Formula & Case & Theory & Remark & Shortest Si–Ni bond length [Å] & Si-Ni bond length (max) [Å] & Bond distance R(Si–Si) [Å] & d(Si–N_ads) [Å] \\
\hline
bare NiSi(010), in the setting Pnma, whose b is the shortest axis & surface Si atom (bonded to 4 Ni and Si, and to N of the adsorbate; level with the adsorbate-free surface's top heavy atom) beside intact adsorbed N2H4, coverage 0.89 per nm² & r2SCAN+rVV10 & the thin slab distorts; the surface is metastable, as it has a lower form; at best metastable, as a reacted form is lower & 2.24 & 2.41 & 2.45 & 1.94 \\